bare TiN(100), (ethylcyclopentadienyl)(pyrrolyl)ruthenium adsorbed on a full inhibitor layer of bis(dimethylamino)dimethylsilane (bound by SiMe2(NMe2)2 → SiC4H12N* + C2H6N*; 1.1 per nm²), 1.78 nm² cell, gas at 10 Pa / transition-state theory on optB88-vdW//r²SCAN+rVV10 (remark: not checked against measurements; its electronic state is in doubt; with estimated vibrations) / log10(θ) at adsorption-desorption equilibrium for the intact molecule, 250 °C, reactions ignored: -7.1
bare Cu(111), tricarbonyl(trimethylenemethane)ruthenium adsorbed on a full inhibitor layer of trichloro(propyl)silane (bound by Si(nPr)Cl3 → SiC3H7Cl2* + Cl*; 2.0 per nm²), less one molecule per cell,, 1.48 nm² cell, gas at 10 Pa / transition-state theory on r²SCAN+rVV10 (remark: not checked against measurements; with estimated vibrations) / log10(θ) at adsorption-desorption equilibrium for the intact molecule, 250 °C, reactions ignored: -2.1
OH-terminated amorphous HfO2 (6.7 OH nm⁻²), GaCl3 adsorbed on a full inhibitor layer of aniline (bound by aniline + OH* → C6H6N* + H2O; 4.2 per nm²), 10 Pa gas pressure, 1.19 nm² cell / transition-state theory on rev-vdW-DF2//r²SCAN+rVV10 (remark: not checked against measurements; one patch of a glass that a learned potential made; with estimated vibrations) / log10(θ) at adsorption-desorption equilibrium for the intact molecule, 250 °C, reactions ignored: -5.3
amorphous Al2O3 with no terminating surface groups, tricarbonyl(trimethylenemethane)ruthenium adsorbed on a full inhibitor layer of (dimethylamino)trimethylsilane (bound by SiMe3(NMe2) → SiC4H12N* + CH3*; 0.9 per nm²), 10 Pa gas pressure, 1.11 nm² cell / transition-state theory on optB88-vdW//r²SCAN+rVV10 (remark: not checked against measurements; one patch of a glass that a learned potential made; with estimated vibrations) / log10(θ) at adsorption-desorption equilibrium for the intact molecule, 250 °C, reactions ignored: -3.9
OH-terminated amorphous SiO2 (4.1 OH nm⁻²), tetrakis(dimethylamido)hafnium adsorbed on a full inhibitor layer of (dimethylamino)dimethyl(octyl)silane (bound by SiMe2(nOct)(NMe2) + H* → SiC10H23* + C2H7N; 2.8 per nm²), 10 Pa gas pressure, 1.45 nm² cell / transition-state theory on ωB97M-V//r²SCAN+rVV10 (remark: not checked against measurements; one patch of a glass that a learned potential made; the slab has a lower form; with estimated vibrations) / log10(θ) at adsorption-desorption equilibrium for the intact molecule, 250 °C, reactions ignored: -4.9
clean W(110) surface, H2O adsorbed on a full inhibitor layer of N,N-dimethylaniline (bound by PhNMe2 → C8H10N* + ½ H2; 2.0 per nm²), 10 Pa gas pressure, 1.48 nm² cell / transition-state theory on rev-vdW-DF2//r²SCAN+rVV10 (remark: r2SCAN+rVV10 missed its lab check on layers' densities and losses) / log10(θ) at adsorption-desorption equilibrium for the intact molecule, 250 °C, reactions ignored: -7.8
hydroxylated monoclinic ZrO2(-111), with 4.5 bridging OH per nm², carrying the product of Ru(dmbd)(CO)3 → Ru(dmbd)(CO)2* + CO, H2 adsorbed, 10 Pa gas pressure, 1.33 nm² cell / transition-state theory on optB88-vdW//r²SCAN+rVV10 (remark: not checked against measurements) / log10(θ) at adsorption-desorption equilibrium for the intact molecule, 250 °C, reactions ignored: -7.8
clean Ru(0001) surface, tricarbonyl(trimethylenemethane)ruthenium adsorbed on a full inhibitor layer of 1,3-diisopropylimidazol-2-ylidene (bound by IiPr → C9H15N2* + ½ H2; 1.9 per nm²), 10 Pa gas pressure, 1.57 nm² cell / transition-state theory on r²SCAN+rVV10 (remark: not checked against measurements; with estimated vibrations) / log10(θ) at adsorption-desorption equilibrium for the intact molecule, 250 °C, reactions ignored: -9.8
disordered RuO2 layer on Ru(0001), with 3.8 OH per nm² (a model of ruthenium's native oxide), tetrakis(dimethylamido)hafnium adsorbed on a full inhibitor layer of 3-hexyne (bound by hexyne → C6H10*; 0.6 per nm²), 1.57 nm² cell, gas at 10 Pa / transition-state theory on r²SCAN+rVV10 (remark: not checked against measurements; one patch of a glass that a learned potential made; with estimated vibrations) / log10(θ) at adsorption-desorption equilibrium for the intact molecule, 250 °C, reactions ignored: 0.0
clean Ir(111) surface, MoO2Cl2 adsorbed on a full inhibitor layer of butanethiol (bound by BuSH → C4H9S* + ½ H2; 5.7 per nm²), 10 Pa gas pressure, 1.59 nm² cell / transition-state theory on optB88-vdW//r²SCAN+rVV10 (remark: not checked against measurements; with estimated vibrations) / log10(θ) at adsorption-desorption equilibrium for the intact molecule, 400 °C, reactions ignored: -8.2
amorphous Si3N4 with 4.3 NH2 and 4.3 NH per nm², carrying the product of CoCp(CO)2 → Co(C5H5)(CO)* + CO, H2 adsorbed, 10 Pa gas pressure, 1.16 nm² cell / transition-state theory on r²SCAN+rVV10 (remark: not checked against measurements; one patch of a glass that a learned potential made; the precursor's own reaction is doubtful; the slab has a lower form) / log10(θ) at adsorption-desorption equilibrium for the intact molecule, 250 °C, reactions ignored: -8.1
wurtzite CoO(0001) with 5.7 bridging OH per nm² (a model of cobalt's native oxide), tetrakis(dimethylamido)hafnium adsorbed on a full inhibitor layer of bis(dimethylamino)dimethylsilane (bound by SiMe2(NMe2)2 + H* → SiC4H12N* + C2H7N; 2.8 per nm²), less one molecule per cell,, 1.40 nm² cell, gas at 10 Pa / transition-state theory on r²SCAN+rVV10 (remark: not checked against measurements; with estimated vibrations) / log10(θ) at adsorption-desorption equilibrium for the intact molecule, 250 °C, reactions ignored: -8.2
bare Rh(111), tetrakis(dimethylamido)hafnium adsorbed on a full inhibitor layer of aniline (bound by aniline → C6H6N* + ½ H2; 3.0 per nm²), less one molecule per cell,, 0.99 nm² cell, gas at 10 Pa / transition-state theory on rev-vdW-DF2//r²SCAN+rVV10 (remark: not checked against measurements; its electronic state is in doubt; r2SCAN+rVV10's magnetism here may be an artefact; with estimated vibrations) / log10(θ) at adsorption-desorption equilibrium for the intact molecule, 250 °C, reactions ignored: -8.1